First-principles data

a-SiO<sub>2</sub> terminated by OH at an areal density of 4.1 nm⁻², band of the bend of OH bonded to Si (mixed with the antisymmetric Si-O stretch of OH bonded to Si; motion of the slab's own bonds; the 2nd highest in wavenumber of 4 such; one mode per cell) at the reacting site before the step O-H* + HfCl4 → O-HfCl3* + HCl, 1.5 nm² cell | PBEsol (remark: not checked against measurements; one small patch, and a learned potential made the glass; rough, from few k-points) | in-plane infrared intensity I<sub>x</sub> + I<sub>y</sub> per cell 27 km/mol
otherwise hydrogen-terminated Si(110) surface, band of the Si-H stretch of SiH bonded to three Si (one mode per cell) at the reacting site after the step SiH3* → SiH* + H2(g) (at two bonded surface atoms (Ge-SiH3 and Ge-H)), 1.3 nm² cell | r2SCAN+rVV10 (remark: not checked against measurements; this method's intensities are noisy on Si and Ge, and weak ones by twofold or more; the product may have lower forms) | IR intensity per cell with the field normal to the surface 3.4 km/mol